- orthorhombic Ca2RuZn2 in Immm: r2SCAN meta-GGA bare conduction-electron plasma energy E_p 4.37 eV, lowest bare plasma energy over all polarisations 2.65 eV, energy of the lowest-lying plasmon 5.69 eV, plasmonic quality factor −ε_1/ε_2 at 633 nm 0.10, α_s (opaque sample) 43 %, visible transmittance T_vis at a film thickness of 10 nm 26 %
- Ca3Pd2Sn7 in Cmmm: r2SCAN meta-GGA plasma frequency ω_p 4.66 eV, rms band velocity at the Fermi level 7.23 ×10⁵ m/s, product of electrical resistivity ρ and carrier mean free path λ 17.2 ×10⁻¹⁶ Ω m², minimum plasma energy ħω_p 2.97 eV, Drude plasma energy (maximum over directions) 5.36 eV, ρ_0λ along the best axis 13.4 ×10⁻¹⁶ Ω m²
- monoclinic Zr3Ni3PdAs4 in Pm: r2SCAN meta-GGA electron occupation of the 4d subshell per zirconium atom 3.1, occupied Zr 4d band centre relative to E_F -3.04 eV, electron occupation of the 3d subshell per nickel atom 8.9, occupied Ni 3d band centre relative to E_F -2.21 eV, electron occupation of the 4d subshell per palladium atom 9.2, occupied Pd 4d band centre relative to E_F -3.75 eV
- NiFeO(PO4) in Pnma: r²SCAN+U EFG V_zz (Ni) 4.62 ×10²¹ V/m², asymmetry parameter η of the Ni EFG tensor 0.49, abs(C_Q) for Ni 18.1 MHz, position of the highest-frequency peak in the nickel NQR spectrum 9.40 MHz, EFG V_zz (Fe) -7.77 ×10²¹ V/m², asymmetry parameter η of the Fe EFG tensor 0.42
- monoclinic NiIr2F8 in C2/m: r²SCAN+U magnitude of m_s(Ni) with SOC 1.76 Bohr magnetons, magnitude of m_s(Ir) with SOC 0.48 Bohr magnetons
- monoclinic La2ZnGe2 in C2/m: r2SCAN meta-GGA EFG V_zz (Zn) 3.45 ×10²¹ V/m², asymmetry parameter η of the Zn EFG tensor 0.60, abs(C_Q) for Zn 10.2 MHz, position of the highest-frequency peak in the zinc NQR spectrum 2.88 MHz
- orthorhombic LaY4Bi5 in Immm: r²SCAN+rVV10 ⟨V_Bader⟩(La) 23.9 Å3, ⟨V_Bader⟩(Y) 17.8 Å3, ⟨V_Bader⟩(Bi) 45.4 Å3
- tetragonal LiBO2 in I-42d: r2SCAN meta-GGA hole effective mass in the ab plane 2.0 m0, c-axis hole effective mass 1.6 m0
- LiY2CrO6 in P21/c: r²SCAN+U shifted to the HSE06 gap static index of refraction (electronic only) 2.41, electronic part of the relative permittivity (ε_el) 5.79, optical constant n at 589 nm 2.86, Δn (long-wavelength limit) 0.166, birefringence Δn at 589 nm 0.312, photon energy at which the direct absorption coefficient reaches 1 μm⁻¹ 2.16 eV
- triclinic KSn2VCl8 in P-1: r²SCAN+U+rVV10 EFG V_zz (K) -1.95 ×10²¹ V/m², asymmetry parameter η of the K EFG tensor 0.28, abs(C_Q) for K 2.84 MHz, position of the highest-frequency peak in the potassium NQR spectrum 1.44 MHz, EFG V_zz (Sn) -8.91 ×10²¹ V/m², asymmetry parameter η of the Sn EFG tensor 0.39
- triclinic SrCuZn(PO4)2 in P-1: r²SCAN+U total magnetic moment per atom 0.00 μB/atom
- trigonal NaTlMgCl6 in P-31c: r²SCAN+rVV10 volume per atom 24.6 Å³/atom
- monoclinic CuGa5 in P21/m: r2SCAN meta-GGA ρλ product along the least favorable axis 16.3 ×10⁻¹⁶ Ω m²
- SrAg4In8 in I4/mmm: r2SCAN meta-GGA orbital-resolved DOS at E_F for Sr 4d (eV⁻¹ per Sr atom) 0.30, orbital-resolved DOS at E_F for Ag 4d (eV⁻¹ per Ag atom) 0.048, orbital-resolved DOS at E_F for In 5s (eV⁻¹ per In atom) 0.11, orbital-resolved DOS at E_F for In 5p (eV⁻¹ per In atom) 0.26
- monoclinic Mn2PtAu6 in C2/m: r2SCAN meta-GGA ρλ product along the least favorable axis 21.5 ×10⁻¹⁶ Ω m²
- triclinic C10H8N4I4 in P-1: r²SCAN+rVV10 effective hole mass 11° away from the [1−10] direction 2.1 m0, effective hole mass 19° away from the [101] direction 6.2 m0, effective hole mass 17° away from the [11−1] direction 18 m0
- triclinic C18H9BBrF2N3 in P-1: r²SCAN+rVV10 electron occupation of the 2p subshell per nitrogen atom 3.3, occupied N 2p band center relative to the valence band maximum -5.06 eV, electron occupation of the 4p subshell per bromine atom 5.0, occupied Br 4p band center relative to the valence band maximum -3.05 eV, electron occupation of the 2p subshell per fluorine atom 5.5, occupied F 2p band center relative to the valence band maximum -5.36 eV
- rhombohedral Y3MgCo8 in R3m: r2SCAN meta-GGA total magnetic moment per atom 0.82 μB/atom
- tetragonal Ag4CuF5 in I4/m: r2SCAN meta-GGA ⟨V_Bader⟩(Ag) 17.6 Å3, ⟨V_Bader⟩(Cu) 8.3 Å3, ⟨V_Bader⟩(F) 12.3 Å3
- triclinic TlBi2MnO6 in P1: r²SCAN+U ΔE to next VB (same spin) 0.27 eV
- rhombohedral Tl3MnIn3Br8 in R-3m: r²SCAN+U+rVV10 electron occupation of the 6s subshell per thallium atom 1.9, occupied Tl 6s band center relative to the valence band maximum -4.32 eV, electron occupation of the 6p subshell per thallium atom 0.8, electron occupation of the 3d subshell per manganese atom 5.2, occupied Mn 3d band center relative to the valence band maximum -4.04 eV, electron occupation of the 5s subshell per indium atom 1.9
- tetragonal Rb2TlCaCl5 in P4/mmm: r²SCAN+rVV10 energy above the convex hull 73 meV/atom, cohesive energy (E_coh) 3.60 eV/atom, calculated density 3.22 g/cm^3, energy of formation including the spin-orbit interaction -2.156 eV/atom
- orthorhombic C7NBrF4 in Pna21: HSE06 hybrid DFT computed E_g 4.21 eV
- monoclinic TaWTe4 in Cm: r²SCAN+rVV10 bulk modulus B 48 GPa